marcasite-type ruthenium ditelluride [Pnnm] / DFT (PBE) (remark: doubtful) / calculated energy gap 0.29 eV [measured: RuTe2 (phase not stated): band gap 0.25 eV (thermal gap)]
beta-silicon nitride(0001) slab, 4.4 Å film / optB88-vdW / valence band maximum below the vacuum level 6.07 eV
In2AlPAs2 [Cm] / DFT (PBE) (remark: without LO-TO splitting) / top zone-centre optical mode 394 cm-1
IrAl3 [C2/m] / DFT (PBEsol) / volume per atom 14.5 A^3/atom